Calculated properties

| Formula | Symmetry | Case | Functional | Remark | Result |
|---|---|---|---|---|---|
| CHC(O)O(a) → CC(O)O(a) + H(a) on the Mo(110) facet | - | - | RPBE//rev-vdW-DF2 | not checked against measurements | ΔEr (each adsorbed species calculated separately) 0.01 eV |
| clean NiSi(010) (Pnma setting, b the shortest axis) | - | surface Ni atom (bonded to 4 Si, and to Cl of the adsorbate; 0.3 Å above the adsorbate-free surface's top heavy atom; one of 2 alike) beside reacted SnCl4 (split into Cl2Sn (on Ni and Si) and 2 × Cl (on Si)), coverage 0.89 per nm² | RPBE ΔSCF on r2SCAN+rVV10 geometries | its lab check passed, but had no case like this; the thin slab distorts; the surface is metastable, as it has a lower form; other products may be lower | XPS chemical shift of Ni 2p3/2 from the substrate component -0.89 eV |
| chlorine incorporated in place of oxygen in an amorphous InGaZnO4 network quenched at 270 kelvin per picosecond | - | at an O site originally bonded to Zn at 1.87 Å, Zn at 1.98 Å, In at 2.08 Å, In at 2.22 Å, Fermi level at the conduction band minimum, against ½Cl2 and ½O2 | r²SCAN | a learned potential made the glass; not checked against measurements; one site in one model; includes a lasting rearrangement of the glass | defect formation energy, q = +1 1.38 eV; defect formation energy, q = -1 2.25 eV |
| Al(CH3)3 adsorbed on Al-terminated θ-CuAl2(001) precovered with 2.2 dmap per nm² | - | 1.83 nm² cell, dmap: 1-dimethylamino-2-propoxide | rev-vdW-DF2 | the surface itself rearranges | net atoms-in-molecules (AIM) charge of the adsorbate -0.01 e; ΔΦ_ads 0.74 eV; highest harmonic wavenumber of the adsorbate 2988 cm^-1 |
| Au | Fm-3m | S substituting for Au in an off-center position | LAK + defect scattering theory | - | residual resistivity increase per at.% of defects, dilute limit 9.54 μΩ cm per at.% |
| antipolar Pbca phase of HfO2 | - | clamped to the polar phase's (011) plane at -2% biaxial strain, in its own lowest orientation | r2SCAN+rVV10 | not checked against measurements | calculated energy gap 4.93 eV |
| intermediate of the gas-phase ligand exchange TaCl5 + Al(N(CH3)2)3 → Ta(N(CH3)2)Cl4 + Al(N(CH3)2)2Cl | - | singlet, with both the old and the new bonds | ωB97X-D3(BJ) | - | ΔS with respect to the free reactants at 298 K and 1 bar -196.5 J/(mol K); Σq_Hirshfeld (atoms of reactant 1) 0.04 e |
| gaseous LaCl3(NCMe) | - | name: (acetonitrile)trichlorolanthanum | ωB97M-V//ωB97X-D3(BJ) | not checked against measurements | vertical ionization potential 10.51 eV; adiabatic ionisation energy 9.37 eV; vertical electron affinity 0.26 eV; adiabatic electron affinity (AEA) 1.26 eV; vertical detachment energy (VDE) of the anion 2.82 eV |
| gas-phase dissociation RhCp(C4H6)⁻ → Rh(C4H6)⁻ + Cp | - | ligand: butadiene | ωB97M-V//ωB97X-D3(BJ) | not checked against measurements; a ground state's spin is unsure; the ion is at best metastable | dissociation energy (T = 0 K) 3.65 eV |
| clean (100) facet of Cu | - | tetrakis(ethylmethylamido)hafnium adsorbed, 1.01 nm² cell, gas at 10 Pa | transition-state theory on optB88-vdW//r2SCAN+rVV10 | not checked against measurements; crowded by its periodic images | log10(θ) at adsorption-desorption equilibrium for the intact molecule, 250 °C, reactions ignored -1.8 |
| two-atom system of uncharged Na and Au in free space | - | lowest electronic state found, spin-unrestricted | scalar-relativistic r2SCAN | - | ⟨S^2⟩ at 0.25 Å separation 0.00; ⟨S^2⟩ at 0.3 Å separation 2.01; ⟨S^2⟩ at 0.35 Å separation 2.01; ⟨S^2⟩ at 0.4 Å separation 2.01; ⟨S^2⟩ at 0.45 Å separation 2.01; ⟨S^2⟩ at 0.5 Å separation 2.01 |
| clean (001)-oriented C54 TiSi2 surface | - | I atom (bonded to Si, and to Ti of the surface; one of 2 alike) of intact adsorbed SiH2I2, coverage 0.64 per nm² | PBEsol ΔSCF on r2SCAN+rVV10 geometries | not checked against measurements; the thin slab distorts; the surface is metastable, as it has a lower form; at best metastable, as a reacted form is lower | I 3d5/2 binding energy shift relative to I bonded to Si in gas-phase SiH2I2 (work function of the adsorbate-free surface added) -2.02 eV |
| tetragonal (P42/nmc) ZrO2 with Y on 12.5% of the cation sites and compensating vacancies on 3.12% of the O sites, with the dopants clustered on neighbouring sites | - | stress-free, Zr28Y4O62 cell | GGA-PBEsol | the same calculation in r2SCAN+rVV10 missed its lab check | mean static dielectric constant at fixed strain 47.0; lowest principal static dielectric constant at constant strain 22.8; intermediate principal value of the clamped static dielectric tensor 58.3; maximum principal value of the clamped static dielectric tensor (constant strain) 60.0 |
| wz-AlN:Ca,Hf with 16.7% Ca and 16.7% Hf as percentages of all cation sites | - | (0001) film at -3% biaxial strain, one quasi-random Al32Ca8Hf8N48 cell | HSE06 on r2SCAN+rVV10 geometries | this method missed its lab check | calculated energy gap (counting any defect levels) 2.95 eV |
| zinc-blende SiGe | F-43m | P on Ge's site next to interstitial F, an ordered alloy, in its lowest form at each charge | HSE | not checked against measurements | ΔE^f (q = 0, hydrostatic, ΔV/V0 = -1.5%) 17 meV; ΔE^f (q = 0, hydrostatic, ΔV/V0 = +1.5%) -19 meV; formation energy shift for q = 0 under -2% in-plane biaxial strain on (001), energetically preferred orientation 28 meV; formation energy shift for q = 0 under +2% in-plane biaxial strain on (001), energetically preferred orientation -35 meV; strain-induced shift in formation energy for the lowest-energy defect orientation, uniaxial stress along [110], -1% strain, q = 0 6 meV; strain-induced shift in formation energy for the lowest-energy defect orientation, uniaxial stress along [110], +1% strain, q = 0 -11 meV |
| OSG (SiCOH) with a Si-CH2-Si to Si-O-Si ratio of 1:3 (Si32C16O48H32 cell) | - | reaction Si-C + HCl → Si-Cl + H-C of one molecule with one Si-C bond, at one 1.87 Å bond picked for a low transition state, with the attacked Si bonded to 2 O and 2 C, and the leaving C to 2 H and 2 Si at angles of 108°, 108° and 120° to the bond, in the product | r2SCAN+rVV10 | the glass is a bond-switching model | Bader charge on Si at the site of attack 3.06 e; Bader charge q(C) of the leaving atom -0.75 e; QTAIM charge of the molecule's Cl atom -0.77 e; transferred-H Bader charge 0.03 e |
| tetragonal (P42/nmc) Hf0.5Zr0.5O2 with Ti on 12.5% of the cation sites | - | clamped to the polar phase's (001) plane at 0% biaxial strain, in its own lowest orientation, one quasi-random Hf14Zr14Ti4O64 cell | r2SCAN+rVV10 | this method missed its lab check; the tetragonal cell is distorted, and is tetragonal only on average | mean static dielectric constant at fixed strain 40.0; static permittivity normal to the film at fixed strain, with its fourfold axis in the film's plane 51.1; lowest principal static dielectric constant at constant strain 18.7; intermediate principal value of the clamped static dielectric tensor 46.2; maximum principal value of the clamped static dielectric tensor (constant strain) 54.9 |
| H2O2 + GeH2F(SiH3) → H2O + GeHF(OH)(SiH3) (in water) | - | undissociated molecules at 1 mol/L in pure water, no explicit solvent | ωB97M-V/C-PCM//B3LYP-D4 | checked against only a few measurements | reaction free energy at 25 °C -372.7 kJ/mol |
| titanium nitride TiN | Fm-3m | step kink (step edge ∥ [010]) on the (100) surface, unreconstructed, from the vicinal (21 -1 5) surface with kinks 10.5 Å apart and terraces 8.8 Å wide, the sort of kink that has 0.5 fewer N atoms than the crystal and its terraces would have | GGA-PBEsol | not checked against measurements | kink formation energy (chemical potentials midway between the pure elements' limits) 719 meV |
| Ni(CH2CHCH2)Cp adsorbed on Ni-terminated δ-Ni2Si(100) (axes b < a < c) | - | - | rev-vdW-DF2 | - | minimum bond length from adsorbed-species nickel to surface silicon 2.29 angstrom; nearest-neighbour distance from adsorbate Ni to surface Ni 2.60 angstrom; minimum bond length from adsorbed-species carbon to surface nickel 2.07 angstrom; longest C-C bond length in the adsorbate 1.48 angstrom; length of the longest Ni-C bond within the adsorbed species 2.08 angstrom |
| gas-phase reaction ZrCp2Cl2 + HF → ZrCpFCl2 + CpH | - | - | ωB97M-V//PBE0-D3(BJ) | not checked against measurements; the barrier from the reactants' complex may be much higher | HTS − ΣH(separated reactants) at 298 K, one step 89.1 kJ/mol; ΔG^‡ at 298 K, 1 bar for one step, referenced to isolated reactants 133 kJ/mol; ΔG^‡ at 500 K, 1 bar for one step, referenced to isolated reactants 164 kJ/mol; ΔG^‡ at 700 K, 1 bar for one step, referenced to isolated reactants 194 kJ/mol |
| polar orthorhombic (space group No. 29) HfO2 co-substituted with Y (12.5% of cation sites) and Si (6.25% of cation sites) plus compensating O-site vacancies (3.12% of O sites) | - | stress-free, one quasi-random Hf26Y4Si2O62 cell, uniform polarization reversal with oxygen crossing the cation planes, through Pbcm | HSE06 on r2SCAN+rVV10 geometries | the polar phase is strongly distorted | calculated energy gap (at the transition state) 5.17 eV |
| GaAs | F-43m | in tension along [110], other stresses relaxed | RPBE | - | true stress at 1% elongation 0.96 GPa; true stress at 2.5% elongation 2.30 GPa; true stress at 5% elongation 4.27 GPa; true stress at 7.5% elongation 5.96 GPa; true stress at 10% elongation 7.35 GPa; true stress at 12.5% elongation 8.47 GPa |
| an isolated pair of neutral Si and Pd atoms | - | lowest electronic state found, classical scattering by the repulsive part of the potential, Pd striking Si at rest, by laboratory energy | scalar-relativistic r2SCAN | not checked against measurements | nuclear stopping cross section at 479 eV 568 eV Å²; nuclear stopping cross section at 1437 eV 1080 eV Å²; nuclear stopping cross section at 4789 eV 1820 eV Å²; nuclear stopping cross section at 14368 eV 2620 eV Å² |
| the reaction CH3CH2CH* → CH3CH2C* + H* on Ru(0001) | - | - | r2SCAN+rVV10//rev-vdW-DF2 | not checked against measurements | ΔEr (each adsorbed species calculated separately) -0.78 eV |
| α-quartz SiO2(0001) with 9.7 F per nm² | - | etch step (*O)SiF3 + COF2(g) → *OCOF + SiF4(g) (COF2 breaking the last Si-O back bond; once the site has reacted with 1 HF), 1.44 nm² cell | HSE06-D3(BJ)//r2SCAN+rVV10 with a ωB97M-V cluster correction | not checked against measurements | adsorption energy E_ads before reaction (negative = exothermic) -0.22 eV; reaction energy from separated reactants to separated products -0.17 eV; E(adsorbed products) − E(separated reactants) -0.42 eV; energy required to desorb the volatile reaction product 0.25 eV |
| D022 Al3Nb | I4/mmm | (110) top surface, current in that plane and perpendicular to [1-11], single crystal with fully diffuse surfaces, D022 structure | r2SCAN + a Boltzmann size-effect model | not checked against measurements; its bulk resistivity comes from a calculation that missed its lab check | thin-film resistivity at 295 K and 5 nm thickness 93.6 μΩ-cm; thin-film resistivity at 295 K and 10 nm thickness 62.7 μΩ-cm; thin-film resistivity at 295 K and 20 nm thickness 44.7 μΩ-cm |
| dissociation of adsorbed SiCl3I into adsorbed SiCl3 and an adsorbed I atom on Si-terminated IrSi(011) (axes b < a < c) | - | - | optB88-vdW//rev-vdW-DF2 | not checked against measurements | ΔEr (each adsorbed species calculated separately) -1.66 eV |
| a-Si3N4 with 4.3 NH2/nm² and 4.3 NH/nm² | - | full inhibitor layer of ethanol (bound by EtOH → C2H5O* + H*, opening a bond of the surface), 1.16 nm² cell, 1.7 molecules per nm² | r2SCAN+rVV10 | one more molecule would fit; one patch of a glass that a learned potential made; sensitive to the site; the slab has a lower form; this layer may not form | average O-Si bond length to the surface 1.65 angstrom; mean Bader charge of the largest adsorbed fragment of a molecule -0.85 e; Δμ per cell vs. the uninhibited surface (positive for positive end outward) 0.08 e Å |
| otherwise H-passivated (110) surface of Ge | - | band of the twist of SiH2 bonded to C and Ge (mixed with the rock of CH3 bonded to Si; one mode per cell) at the reacting site after the step SiH3CH3(g) → SiH2CH3* + H* (at two bonded surface atoms (bare Ge and bare Ge)), 1.4 nm² cell | GGA-PBEsol | the product may have lower forms | harmonic normal-mode frequency 569 cm^-1 |
| 180° domain wall on the (010) plane of Pca2_1 ZrO2 | - | with the tetragonal pattern reversed and the polar layers in register, which is locally Pbca, strained across the polar axis by 0% along a and +1.5% along b | GGA-PBEsol | not checked against measurements | wall energy -3 mJ/m²; coherent domain-wall motion barrier per step, with O kept in its cation tetrahedron 445.9 mJ/m²; change in polarization across the wall, with oxygen staying in its cation tetrahedron 103.7 μC cm⁻² |
| the aqueous cleavage of the Zn-O bond of Zn(OH)(H2O)2-OZn(OH)(H2O)2 (a cluster model of an oxide of In, Ga, Zn or Sn, such as IGZO or ITO) by HF2⁻ | - | 3 further explicit waters, etchant at 1 mol/L, an alternative to the lowest path found, a path on which the metal first binds the new group | PBE0-D3(BJ)/SMD//B3LYP-D4 | this method missed its lab check; the metal has fewer neighbors than in many solids, so may react far more easily than its film; the metal may hold too few waters; ωB97M-V's barriers on metals are below measured ones; forms with a further bridge, which can be much lower, were left out | Gibbs energy of activation at 25 °C taken as the largest increase from the reactants or any preceding minimum 43.1 kJ/mol |